Calculated properties

Crystal; Space group; Theory; ΔH_f [eV/atom]
monoclinic Hf2S2Se3TeZr; Cm; rVV10; -1.33
monoclinic In8PbSn; C2/m; DFT (r2SCAN); 0.03